Computed values

Task: estimate the r2SCAN+rVV10 result for the reaction Ge-Se + HCl → Ge-Cl + H-Se of one molecule with one Ge-Se bond in amorphous-phase GeSe (at one 2.55 Å bond picked for a low transition state, with the attacked Ge bonded to 2 Se, and the leaving Se to 2 Ge at an angle of 107° to the bond, at the transition state) (remark: a learned potential made the glass; the attacked bond doesn't fully break).
Answer: Bader charge of the attacked Ge 0.83 e, Bader charge of the leaving Se -0.51 e, Bader charge of the molecule's Cl -0.55 e and Bader charge of the transferred H 0.23 e